Mn-Co-Ni compound Mn₃Co₃Ni₄ in P4mm by MACE-MPA-0 (machine-learned potential) (remark: without LO-TO splitting) -> maximum zone-center phonon frequency (no LO-TO splitting) 240 cm-1